Computed values

- SiF₄* dissociation to SiF₃* + F* on Si/Mo(321) with 16.2 Si atoms/nm², A = 1.11 nm²: RPBE//rev-vdW-DF2 (remark: the surface itself rearranges) reverse reaction barrier with respect to separately adsorbed products 1.52 eV
- the reaction SiH2Cl2* → SiH2Cl* + Cl* on Co/Si-terminated CoSi(100) precovered with 8.5 Cl per nm², 1.17 nm² cell: RPBE//rev-vdW-DF2 (remark: the surface itself rearranges; the layer rearranges into a higher form than its reference, and a lower one may exist) reverse reaction barrier with respect to separately adsorbed products 1.20 eV
- the reaction MoCl* → Mo* + Cl* on Si-terminated tetragonal MoSi2(112) precovered with 7.3 Si per nm², 1.24 nm² cell: r2SCAN+rVV10//rev-vdW-DF2 (remark: the same calculation in rev-vdW-DF2 missed its lab check on clean surfaces' barriers; the surface itself rearranges; the layer rearranges into a lower form than its reference; the saddle has no imaginary mode on a rigid slab; the layer rearranges into a higher form than its reference, and a lower one may exist; the search may have missed a lower arrangement of the layer; the products may have a lower form, or attract) reverse reaction barrier with respect to separately adsorbed products 0.30 eV
- Si₂H₆* dissociation to SiH₃SiH₂* + H* on Si/Rh(111) with 9.9 Si atoms/nm², A = 1.01 nm²: RPBE//rev-vdW-DF2 reverse reaction barrier with respect to separately adsorbed products 1.25 eV, transition-state level on the energy profile, with the gas-phase reactant as zero 0.48 eV